DFT results

YIn₂GaN₄ (I4/mmm, no. 139)
functional: MACE-MPA-0 (machine-learned potential)
Hill shear modulus: 85.03 GPa
Hill-averaged Young's modulus: 216.6 GPa
C11: 226.3 GPa
C12: 95.09 GPa
C13: 126.1 GPa
C33: 327.0 GPa

Si₂CO₆ (C2, no. 5)
functional: SevenNet-l3i5 (machine-learned potential)
E_form: -2.12 eV/atom